{"formula": "amorphous SiO2 surface carrying 4.1 × 10¹⁴ OH/cm²", "case": "loss peak (mostly the bend of OH bonded to Si) in the infrared difference spectrum (after less before, reacting groups only, field normal to the surface, 20 cm-1 line width) of the step O-H* + (O)2Hf(NEtMe)2* → (O)3Hf(NEtMe)* + HNEtMe (earlier: Hf(NEtMe)4 binds at O-H and loses NEtMe as HNEtMe, then the grafted group loses NEtMe as HNEtMe to another O-H), lateral cell size 1.5 nm²", "xc": "r²SCAN+rVV10", "remark": "such values missed their lab check in r2SCAN+rVV10; one small patch, and a learned potential made the glass; the product may have lower forms", "ω_harm [cm^-1]": 1132}
{"formula": "α-Al2O3 (0001) (hydroxylated, bridging OH: 15.3 nm⁻²)", "case": "Ta atom (in a molecule with no bond to the surface; bonded to 5 N) of intact adsorbed Ta(NMe2)5, coverage = 0.73/nm2", "xc": "PBEsol ΔSCF on r²SCAN+rVV10 geometries", "remark": "not checked against measurements; less sure for a transition metal in a compound", "core-level Ta 4f7/2 binding-energy shift relative to Ta bonded to 5 N in gaseous Ta(NMe2)5 [eV]": -0.70}